Calculated properties

We ran DFT-r2SCAN on ZnCaSrP$_{2}$ in Cmc2$_{1}$, orthorhombic and found that its hole mass (along a) is 0.19 m_e, its hole mass (along b) is 1.2 m_e and its hole mass (along c) is 1.3 m_e.
We ran DFT-r2SCAN on NbBi$_{2}$AgO$_{6}$ in P2$_{1}$/c, monoclinic and found that its theoretical least direct gap with spin-orbit coupling is 2.46 eV.
When TiCu$_{2}$Se$_{3}$ in P2$_{1}$/m, monoclinic is calculated with r2SCAN+rVV10, the mean electron mass is 0.78 m_e.
When Nb$_{2}$ScC$_{3}$ in Pnma, orthorhombic is calculated with DFT-r2SCAN, the interband ε2 (0.5 eV) is 75, the interband ε2 (0.75 eV) is 29, the interband ε2 (1 eV) is 15, the interband ε2 (1.25 eV) is 11, the interband ε2 (1.5 eV) is 9.8 and the interband ε2 (2 eV) is 12.
We ran DFT-r2SCAN on Pt$_{5}$Pd$_{5}$La$_{2}$ in Pmmm, orthorhombic and found that its nearest neighbours (Pt–Pt) is 2.67 Å, its nearest neighbours (Pd–Pt) is 2.69 Å and its nearest neighbours (La–Pd) is 3.08 Å.
When AgAu$_{2}$GeSe$_{4}$ in I222 is calculated with r2SCAN+rVV10, the mean interband ε2 from 800 to 2500 nm is 5.8.
We ran DFT-r2SCAN on Ru$_{2}$FeNb$_{3}$ in Cmmm, orthorhombic and found that its energy of formation is -0.19 eV/atom.
When IrNiSi$_{2}$ in Pmc2$_{1}$, orthorhombic is calculated with DFT-r2SCAN, the volume is 13.1 Å³/atom.
When CoNb$_{4}$Si in P4/mcc, tetragonal is calculated with DFT-r2SCAN (remark: metallic, and in good metals electrons carry most of the heat), the electronic thermal conductivity by Wiedemann Franz at 300 K is 7.1 W/(m K), the bulk over shear modulus is 1.85, the longitudinal sound speed is 6.57 km/s, the transverse sound speed is 3.68 km/s, the mean sound speed is 4.10 km/s, the Debye temperature is 485 K and the minimum lattice thermal conductivity is 1.2 W/(m K).
When BiPt$_{2}$La$_{5}$ in I4/mcm, tetragonal is calculated with DFT-r2SCAN, the plasma frequency is 2.14 eV, the rms Fermi velocity is 2.54 ×10⁵ m/s, the resistivity times mean free path is 30.0 ×10⁻¹⁶ Ω m², the lowest plasma frequency is 1.72 eV, the highest plasma frequency is 2.32 eV and the resistivity times mean free path along best axis is 26.6 ×10⁻¹⁶ Ω m².
We ran DFT-r2SCAN on Co$_{3}$Fe$_{2}$ in R$\bar{3}$m, rhombohedral and found that its site moments (Fe) is 2.99 μB.
We ran DFT-r2SCAN on AuAg$_{2}$Pt$_{3}$ in P$\bar{3}$m1, trigonal and found that its elastic constant (C11) is 316 GPa, its elastic constant (C12) is 144 GPa, its elastic constant (C13) is 134 GPa, its elastic constant (C33) is 267 GPa, its elastic constant (C44) is 31.2 GPa and its elastic constant (C14) is 12.4 GPa.